Computed values

Compound; Space group; Case; Theory; Result
Sr3MgO; Pm-3m; F-on-O substitution (F_O), sublattice concentration 1/8; SCAN; density of states within about 0.4 eV of the Fermi level 0.668 states/eV per atom
Zr2GaSb3; P-4m2; neutral Ga-on-Zr antisite, 24-atom cell; r²SCAN+rVV10; density of states within about 0.4 eV of the Fermi level 0.462 states/eV per atom
Nb2WAlC2; P63mc; In-on-Al substitution (In_Al), sublattice concentration 1/8; r²SCAN+rVV10; density of states within about 0.4 eV of the Fermi level 0.377 states/eV per atom
TaCo2Al; Fm-3m; Ni substituting for Co, 1 in 16; HSE12s; "density of states within about 0.4 eV of the Fermi level 0.249 states/eV per atom; spin polarisation near the Fermi level -16.70 %; net spin moment of the cell 19.79 μB; largest spin moment on one atom 1.745 μB"
Y2Cu7Al; P-4m2; neutral Cu vacancy defect (v_Cu) (site 2 of 5), 40-atom supercell; PBEsol; density of states within about 0.4 eV of the Fermi level 0.520 states/eV per atom
MoNi2Cu; P4/mmm; Al-on-Ni substitution (Al_Ni), sublattice concentration 1/16; HSE06; density of states within about 0.4 eV of the Fermi level 0.462 states/eV per atom
TiMoSi; Pnma; -; PBEsol; "density of states within about 0.4 eV of the Fermi level 0.527 states/eV per atom; shear modulus (Hill average) 105.5 GPa; Young's modulus (Hill average) 268.7 GPa; Poisson's ratio (Hill average) 0.273; longitudinal speed of sound in a polycrystal 7.270 km/s; transverse speed of sound in a polycrystal 4.060 km/s"
Ag6ZnSn2; Immm; -; rMS-RPBEl; density of states within about 0.4 eV of the Fermi level 0.329 states/eV per atom
Ca2YCu4Ge4; C2/m; La-on-Ca substitution (La_Ca), sublattice concentration 1/6; r2SCAN; density of states within about 0.4 eV of the Fermi level 0.372 states/eV per atom
ordered Hf0.25Zr0.75P; Pm-3m; -; PBEsol; density of states within about 0.4 eV of the Fermi level 0.446 states/eV per atom
Co2Ni3Si10; Immm; -; vdW-DF-cx; density of states within about 0.4 eV of the Fermi level 0.174 states/eV per atom
HgP2; P63/mmc; Ag-on-Hg substitution (Ag_Hg), doped with 12.5% silver; PBEsol; density of states within about 0.4 eV of the Fermi level 0.208 states/eV per atom
BaSrRhGe; R3m; Ca-on-Sr substitution (Ca_Sr), sublattice concentration 1/7; rev-vdW-DF2; density of states within about 0.4 eV of the Fermi level 0.905 states/eV per atom
MgLaGa2Al; I-4m2; neutral La-on-Mg antisite defect (La_Mg), 25-atom supercell; r2SCAN; density of states within about 0.4 eV of the Fermi level 0.456 states/eV per atom
beta-Nb2C; P-31m; Cr substituting for Nb, 1 in 18; PBEsol; density of states within about 0.4 eV of the Fermi level 0.486 states/eV per atom
Be12Nb; I4/mmm; neutral Nb vacancy defect (v_Nb), 52-atom supercell; HSE06; density of states within about 0.4 eV of the Fermi level 0.150 states/eV per atom
Mg3TiTa3N8; R-3m; neutral N vacancy (6-fold site), 30-atom cell; r2SCAN; density of states within about 0.4 eV of the Fermi level 0.196 states/eV per atom
BaMgZn2Ga2; P-3m1; Al-on-Zn substitution (Al_Zn), sublattice concentration 1/18; r²SCAN+SOC; density of states within about 0.4 eV of the Fermi level 0.412 states/eV per atom
TaW3S5Te3; Pm; neutral Te vacancy defect (v_Te) (site 1 of 3), 24-atom supercell; HISS; density of states within about 0.4 eV of the Fermi level 0.285 states/eV per atom
Y2ScNiCu2Al3; Amm2; Cd-on-Cu substitution (Cd_Cu), sublattice concentration 1/8; r2SCAN; density of states within about 0.4 eV of the Fermi level 0.663 states/eV per atom
Nb3Si2; P4/mbm; -; mBEEF; density of states within about 0.4 eV of the Fermi level 0.531 states/eV per atom
CaNb2Ru3; P4/mmm; Ir substituting for Ru (14-fold site), 1 in 12; r2SCAN; density of states within about 0.4 eV of the Fermi level 0.742 states/eV per atom
Co3SiGe3; Cm; -; HSE06; density of states within about 0.4 eV of the Fermi level 0.455 states/eV per atom
Ca2TiIr3; P63/mmc; neutral Ca-on-Ir antisite defect (Ca_Ir), 36-atom supercell; r²SCAN+SOC; density of states within about 0.4 eV of the Fermi level 0.623 states/eV per atom
In5AsSb4; C2/m; -; HISS; density of states within about 0.4 eV of the Fermi level 0.454 states/eV per atom
TaNiSi; P-62m; -; PBEsol; density of states within about 0.4 eV of the Fermi level 0.679 states/eV per atom
LaRuNiGa2; P4/nmm; -; HSE06; density of states within about 0.4 eV of the Fermi level 0.476 states/eV per atom
Ta2CN; Cmc21; O-on-N substitution (O_N), sublattice concentration 1/8; r2SCAN; density of states within about 0.4 eV of the Fermi level 0.469 states/eV per atom
PdAuNiSn2; P3m1; Bi-on-Sn substitution (Bi_Sn) (next to 3 Ni and 3 Pd), sublattice concentration 1/12; PBEsol; density of states within about 0.4 eV of the Fermi level 0.380 states/eV per atom
Na3B20; P2/m; -; HISS; density of states within about 0.4 eV of the Fermi level 0.062 states/eV per atom
B2 RuAl; Pm-3m; Gd substituting for Ru, 12.5% Gd; HISS; "density of states within about 0.4 eV of the Fermi level 0.272 states/eV per atom; spin polarisation near the Fermi level 5.54 %; net spin moment of the cell 7.091 μB; largest spin moment on one atom 7.187 μB"
Ti5Mo3; Pmm2; -; r2SCAN; density of states within about 0.4 eV of the Fermi level 1.344 states/eV per atom